DFT results

PET-OMat-S (machine-learned potential) predicts that BAlAsSb [No. 25] has an incompressibility of 75 GPa.